an O vacancy with added N near the interface of orthorhombic Hf0.5Zr0.5O2(100) on amorphous Al2O3, 0.0 Å into the amorphous Al2O3 from interface 1 / r²SCAN (remark: one site in one model; one charge is only metastable; the glass itself may hold the carrier; includes a wider rearrangement of the stack; its depth differs with its charge; the same calculation in HSE06 missed its lab check) / position of the +5/+4 level above the valence-band top of orthorhombic Hf0.5Zr0.5O2 0.29 eV